PET-OMat-S (machine-learned potential) run on K6InAs3 (P21/m) finished: B_0 = 12 GPa
PET-OMAD-S (machine-learned potential) run on rhombohedral Sb2SiZn (R3m) finished: B_0 = 52 GPa
CHGNet 0.3.0 (machine-learned potential) run on rhombohedral HfNiO3 (R-3) finished: B_0 = 136 GPa
SevenNet-0 (machine-learned potential) run on Ag2CuSn (Pmn21) finished: B_0 = 87 GPa
SevenNet-0 (machine-learned potential) run on trigonal CoNiPt (P3m1) finished: B_0 = 246 GPa
GGA-PBEsol run on Tl2BiSbSe4 (C2/m) finished: B_0 = 44 GPa
PET-OMat-S (machine-learned potential) run on trigonal Ge3La2Ni3PdZn3 (P3m1) finished: B_0 = 94 GPa
MACE-MPA-0 (machine-learned potential) run on monoclinic CCr2NNb2 (P21/m) finished: B_0 = 300 GPa